Calculated properties

Within rev-vdW-DF2, a neutral oxygen self-interstitial (O_i) in β-UCdO4 (24-atom simulation cell, with respect to the elemental phases) (remark: doubtful: it includes the strain energy of another functional's geometry) is found to have a formation energy of 0.89 eV. Within HSE06 hybrid DFT, the neutral oxygen interstitial (O_i) in orthorhombic La3YSb4 in Cmmm, #65 (32-atom simulation cell, with respect to the elemental phases) (remark: doubtful: it includes the strain energy of another functional's geometry) is found to have a formation energy of -2.30 eV. Within DFT (PBEsol), C substituting for O in ceria (CeO2) in Fm-3m (6.25% C) is found to have a net spin moment of the cell of 2 μB. Within r2SCAN meta-GGA, a selenium-on-nitrogen substitution (SeN) in tetragonal TaMoN in P4/nmm, #129 (12.5% Se doping) is found to have a density of states within about 0.4 eV of the Fermi level of 0.267 states/eV per atom. A lead-on-gallium substitution (PbGa) in tetragonal RhPtGa4 in P4/mmm, #123 (1-in-16 replacement) was studied in OFR2, where its density of states within about 0.4 eV of the Fermi level equals 0.453 states/eV per atom. tetragonal LiSr2AgO4 in P4/mmm, #123 was studied in HSE06 hybrid DFT, where its calculated widest gap near the Fermi level equals 2.208 eV and its calculated gap between filled and empty levels equals 2.208 eV. trigonal Pb2CdSTe2(11-20) in P-3m1, #164 (film thickness 4.3 Å) was studied in DFT (PBEsol), where its calculated smallest direct gap equals 1.312 eV. A 2D sheet of monoclinic scandium oxyiodide in C2/m, #12 (2-layer slab) was studied in LAK, where its calculated smallest direct gap equals 2.632 eV. monoclinic CdGa5Al5O16 in Cm, #8 was studied in r2SCAN meta-GGA, where its lattice constant a equals 10.09 Å, its lattice constant b equals 5.836 Å and its lattice constant c equals 9.855 Å. Ag substituting for Ir in TiIrAl5 in P4/mmm (1 in 4) was studied in DFT-LDA, where its density of states within about 0.4 eV of the Fermi level equals 0.481 states/eV per atom. cubic RhPdAgIn in F-43m, #216 was studied in DFT (PBEsol), where its density of states within about 0.4 eV of the Fermi level equals 0.345 states/eV per atom. Within LDA (VWN), rhombohedral HfScZnAl3 in R3m, #160 is found to have a density of states within about 0.4 eV of the Fermi level of 0.636 states/eV per atom. tetragonal MgPtAl5 in P4/mmm, #123 was studied in BEEF-vdW, where its density of states within about 0.4 eV of the Fermi level equals 0.336 states/eV per atom. Within EV93, a chlorine-on-oxygen substitution (ClO) (4-fold site) in triclinic Na4MoN2O2 in P-1, #2 (1-in-8 replacement) is found to have a calculated gap between filled and empty levels of 0.973 eV. Within r2SCAN meta-GGA, ZrTiGe in I4/mmm is found to have a density of 6.471 g/cm³, a mean distance to the nearest neighbour of 2.738 Å and a mean distance from Zr to its 5 nearest neighbours of 2.803 Å. Within r2SCAN meta-GGA, WMo8 in I4/mmm is found to have a volume of 15.7 Å³ per atom. tetragonal LaRu2SiAs(100) in I4mm, #107 (film thickness 6.3 Å) was studied in SG4, where its density of states within about 0.2 eV of the Fermi level equals 0.815 states/eV per atom. Within DFT (PBEsol), tetragonal BeZnS2(110) in I-42d, #122 (film thickness 3.6 Å) is found to have an electron affinity of 2.84 eV. Within DFT (PBEsol), HgZnSeTe in P3m1 is found to have a volume of 28.4 Å³ per atom. Within r2SCAN meta-GGA, the (010) surface of Sr2Ni2Sn2N in C2/m (6.2 Å film) is found to have a density of states within about 0.2 eV of the Fermi level of 0.514 states/eV per atom. cubic TaMo3(110) in Fm-3m, #225 (film thickness 13.4 Å) was studied in SCAN+rVV10, where its work function equals 4.62 eV. Within v2-sregTM, Sc12GaAl3 in P4/mmm is found to have a density of states within about 0.4 eV of the Fermi level of 1.328 states/eV per atom. Within DFT (PBEsol), NdAuSb2 in P4/nmm is found to have a lattice constant a of 4.395 Å, a lattice constant c of 9.994 Å, a density of 10.06 g/cm³, a mean distance to the nearest neighbour of 2.997 Å and a shortest distance between two atoms of 2.847 Å. monoclinic Pb2HgS3 in C2/m, #12 was studied in HSE06 hybrid DFT, where its calculated smallest direct gap equals 1.752 eV.